r2SCAN meta-GGA gives H6 Pd1 Rb2 (Fm3̄m) (ε = +1.6% along [110], all other strain components zero) a static k value of 5.5.
DFT (PBEsol) gives Br1 Cs1 F2 Sn1 (Cm) (+0.75% [010] uniaxial strain) a static k value of 12.9.
DFT (PBEsol) gives Cs3 F4 Tl1 (R3m) a static k value of 8.9.
r2SCAN+D3(BJ) gives barium thiosilicate (Ba₂SiS₄) (Ama2) a static k value of 10.8.
r2SCAN meta-GGA gives Ca4 Se5 Zn1 (I4̄m2) a static k value of 7.2.
DFT (PBEsol) gives Al2 B2 In1 N5 (Imm2) a static k value of 13.6.
DFT (PBEsol) gives KBrF2 (P63/mmc) a static k value of 5.5.
DFT (PBEsol) predicts that Ag1 Li1 O4 Th1 Tl2 (Cm) has a static k value of 15.0.
r2SCAN meta-GGA gives Hg1 Mg2 Te4 Zn1 (Pmm2) a static k value of 11.0.
r2SCAN meta-GGA gives In2 La1 O6 Sc1 (R3̄) (+1.6% [112̄0] uniaxial strain) a static k value of 15.7.
r2SCAN meta-GGA predicts that O1 Sb2 Sr4 (I4mm) (+2.4% biaxial strain parallel to (001)) (remark: doubtful: two programs disagree under PBEsol) has a static k value of 29.7.
DFT (PBEsol) gives Ag1 Cl6 Fr2 In1 (Fm3̄m) (remark: doubtful) a static k value of 9.6.